Simulation summary

| compound | space group | system | theory | result |
|---|---|---|---|---|
| rhombohedral CaRu2SnO6 | R32 | - | PBEsol | electronic DOS in a window of about ±0.2 eV centered on the Fermi energy 0.742 states/eV per atom; spin polarization P close to the Fermi level -19.36 %; maximum spin magnetic moment on a single atom 0.619 μ_B |
| CsRbSnBr2Cl4 | I-4m2 | +4.5% shear strain between [100] and [001] | PBE | elastic strain energy 1.191 meV/atom; shear stress τ 0.242 GPa |
| gallium(II) selenide | - | 2D sheet | LDA | CBM effective mass 0.14 m_e |
| tetragonal MoNi4 | I4/m | +0.5% (001) biaxial strain | PBE | out-of-plane strain ε⊥ for the (001) orientation -0.622 % |